First-principles data

K$_{3}$BP$_{2}$ [C2/c, #15], neutral Ar interstitial, 24-atom cell / DFT-HSE06 / largest shift of a host atom: 1.766 Å
palladium telluride Pd$_{4}$Te [P$\bar{4}$2$_{1}$c, #114], (001) face, 11.5 Å film / PBEsol+DMFT / calculated band gap: 0.00 eV
yttrium zirconium nitride Y$_{4}$ZrN$_{5}$ [I4/m, #87], neutral missing Y atom, 30-atom cell / MS-PBEl / density of states within about 0.4 eV of the Fermi level: 0.022 states/eV per atom
titanium iridium germanide TiIrGe [P$\bar{6}$m2, #187], (11$\bar{2}$0) face, 10.6 Å film / r2SCAN+SOC (remark: doubtful: it includes the strain energy of another functional's geometry) / surface energy: 2.09 J/m²